[PBEsol] InGaAlN₃ (Cm), (010) face, 4.9 Å film: electron affinity = 4.32 eV